DFT results

At the SevenNet-0 (machine-learned potential) level, PbTa8 in I4/mmm shows a shear modulus (Hill average) of 23.20 GPa, a Young's modulus (Hill average) of 66.43 GPa, an elastic constant C11 of 180.1 GPa, an elastic constant C12 of 157.4 GPa, an elastic constant C13 of 149.4 GPa and an elastic constant C33 of 188.2 GPa.
At the MACE-MPA-0 (machine-learned potential) level, Co6BPb2 in Fm-3m shows a shear modulus (Hill average) of 53.67 GPa, a Young's modulus (Hill average) of 144.6 GPa, an elastic constant C11 of 205.9 GPa, an elastic constant C12 of 132.8 GPa, an elastic constant C44 of 69.38 GPa and a highest zone-centre vibration of the computed cell of 509.0 cm⁻¹.
According to PET-MAD-S 1.6 (machine-learned potential), Zr4Rh4SbAs3 in P-43m has a shear modulus (Hill average) of 56.69 GPa, a Young's modulus (Hill average) of 150.7 GPa, a highest zone-centre vibration of the computed cell of 240.5 cm⁻¹, an energy of mixing from ZrRhSb and ZrRhAs in the F-43m structure of 10.55 meV/atom, a Poisson's ratio (Hill average) of 0.329 and a longitudinal speed of sound in a polycrystal of 5.262 km/s.
At the PET-OMAD-S (machine-learned potential) level, Sr4AsPClBr in P2/m shows a shear modulus (Hill average) of 18.97 GPa, a Young's modulus (Hill average) of 47.00 GPa, a highest zone-centre vibration of the computed cell of 237.5 cm⁻¹, an energy of mixing from Sr4P2ClBr and Sr4As2ClBr in the P2/m structure of -0.609 meV/atom, a Poisson's ratio (Hill average) of 0.239 and a longitudinal speed of sound in a polycrystal of 3.766 km/s.
At the MACE-MPA-0 (machine-learned potential) level, Zn2CdMgSe2S2 in Cm shows a shear modulus (Hill average) of 20.25 GPa, a Young's modulus (Hill average) of 53.87 GPa, a highest zone-centre vibration of the computed cell of 333.6 cm⁻¹, an energy of mixing from MgCdZn2S4 and MgCdZn2Se4 in the R3m structure of 7.562 meV/atom, a Poisson's ratio (Hill average) of 0.330 and a longitudinal speed of sound in a polycrystal of 4.362 km/s.
At the PET-OMat-S (machine-learned potential) level, NaRbTeBr6 in P312 shows a shear modulus (Hill average) of 2.86 GPa, a Young's modulus (Hill average) of 7.68 GPa, an elastic constant C11 of 14.35 GPa, an elastic constant C12 of 8.72 GPa, an elastic constant C13 of 5.73 GPa and an elastic constant C33 of 8.59 GPa.
According to PET-OMat-S (machine-learned potential), AlNiHf4 in P4/mcc has a shear modulus (Hill average) of 27.65 GPa, a Young's modulus (Hill average) of 76.66 GPa, an elastic constant C11 of 153.6 GPa, an elastic constant C12 of 108.2 GPa, an elastic constant C13 of 81.88 GPa and an elastic constant C33 of 159.7 GPa.
At the MACE-MPA-0+D3(BJ) (machine-learned potential) level, Mg2Cd2ZnS5 in Imm2 shows a shear modulus (Hill average) of 18.05 GPa, a Young's modulus (Hill average) of 49.39 GPa, a Poisson's ratio (Hill average) of 0.368, a longitudinal speed of sound in a polycrystal of 4.883 km/s, a transverse speed of sound in a polycrystal of 2.232 km/s and an elastic Debye temperature of 263.8 K.
At the PET-OMat-S (machine-learned potential) level, Ru2TaNbC3 in P-1 shows a shear modulus (Hill average) of 106.3 GPa, a Young's modulus (Hill average) of 268.0 GPa, a highest zone-centre vibration of the computed cell of 713.5 cm⁻¹, an energy of mixing from Ru2Ta2C3 and Ru2Nb2C3 in the C2/m structure of 0.346 meV/atom, a Poisson's ratio (Hill average) of 0.260 and a longitudinal speed of sound in a polycrystal of 5.714 km/s.
According to PET-OMat-S (machine-learned potential), LiKTe in P4/nmm has a shear modulus (Hill average) of 12.44 GPa, a Young's modulus (Hill average) of 30.77 GPa, an elastic constant C11 of 40.60 GPa, an elastic constant C12 of 7.17 GPa, an elastic constant C13 of 12.57 GPa and an elastic constant C33 of 30.04 GPa.
At the MACE-MPA-0 (machine-learned potential) level, SnAg4Au in Amm2 shows a shear modulus (Hill average) of 18.39 GPa, a Young's modulus (Hill average) of 50.68 GPa, a Poisson's ratio (Hill average) of 0.378, a longitudinal speed of sound in a polycrystal of 2.945 km/s, a transverse speed of sound in a polycrystal of 1.306 km/s and an elastic Debye temperature of 163.9 K.
According to HISS+SOC, PtGa2In6O8 in Fm-3m has a shear modulus (Hill average) of 67.10 GPa, a Young's modulus (Hill average) of 176.4 GPa, an elastic constant C11 of 291.2 GPa, an elastic constant C12 of 92.36 GPa, an elastic constant C44 of 51.32 GPa and a Poisson's ratio (Hill average) of 0.315.
According to MACE-MPA-0 (machine-learned potential), VRuCoGa in F-43m has a shear modulus (Hill average) of 80.69 GPa, a Young's modulus (Hill average) of 214.8 GPa, an elastic constant C11 of 273.1 GPa, an elastic constant C12 of 180.9 GPa, an elastic constant C44 of 117.4 GPa and a Poisson's ratio (Hill average) of 0.331.
At the MACE-MPA-0 (machine-learned potential) level, Cu16AuAg3Hf4 in P-43m shows a shear modulus (Hill average) of 61.65 GPa, a Young's modulus (Hill average) of 160.7 GPa, a highest zone-centre vibration of the computed cell of 297.8 cm⁻¹, an energy of mixing from HfAuCu4 and HfAgCu4 in the F-43m structure of -1.032 meV/atom, a Poisson's ratio (Hill average) of 0.303 and a longitudinal speed of sound in a polycrystal of 4.443 km/s.
According to PET-MAD-S 1.6 (machine-learned potential), Li2RaGeTe3Se in Cm has a shear modulus (Hill average) of 12.10 GPa, a Young's modulus (Hill average) of 31.42 GPa, a highest zone-centre vibration of the computed cell of 298.3 cm⁻¹, an energy of mixing from Li2RaGeSe4 and Li2RaGeTe4 in the I-42m structure of 9.281 meV/atom, a Poisson's ratio (Hill average) of 0.298 and a longitudinal speed of sound in a polycrystal of 2.911 km/s.
At the SevenNet-0 (machine-learned potential) level, Al2Ga2SbP3 in Pm shows a shear modulus (Hill average) of 29.39 GPa, a Young's modulus (Hill average) of 77.61 GPa, a highest zone-centre vibration of the computed cell of 423.9 cm⁻¹, an energy of mixing from GaAlSb2 and GaAlP2 in the R3m structure of 34.96 meV/atom, a Poisson's ratio (Hill average) of 0.321 and a Vickers hardness (empirical estimate) of 4.437 GPa.